Calculated properties

According to one-shot HSE06 on r2SCAN+rVV10 orbitals and geometries, a free-standing (101) film of 5 cation layers cut from tetragonal (P42/nmc) HfO2 (indexed on a 3.6 × 3.6 × 5.2 Å cell, 1×2 cell, bare) (remark: this method missed its lab check; it may have no barrier to the lower form; only metastable; the k-mesh can miss a band edge) has an ionisation energy (from the bulk band edge, mean of both faces) of 8.32 eV.
According to HSE06 on r2SCAN+rVV10 geometries, a free-standing (001) slab of polar orthorhombic (Pca21) ZrO2 with 6 cation layers (polar axis c, in-plane lattice relaxed, with areas as cut, with 1 × (OH⁻ added on the positive face and H⁺ added on the negative face) per 27 Å² cell) (remark: not checked against measurements; sensitive to the arrangement of H; the k-mesh can miss a band edge) has an ionisation energy (polarization's positive face) of 7.20 eV, an ionisation energy (polarization's negative face) of 7.14 eV, an electron affinity (polarization's positive face) of 2.30 eV, an electron affinity (polarization's negative face) of 2.25 eV and a calculated band gap (counting any surface states) of 4.89 eV.
At the one-shot HSE06 on r2SCAN+rVV10 orbitals and geometries level, an unsupported 12-cation-layer Hf0.5Zr0.5O2 (-101) slab cleaved from the monoclinic P21/c phase (layered order with Hf and Zr each on every other plane, no surface passivation) (remark: not checked against measurements; the k-mesh can miss a band edge) shows an ionisation energy (mean of both faces) of 7.63 eV, an electron affinity (mean of both faces) of 2.10 eV and a calculated band gap (counting any surface states) of 5.54 eV.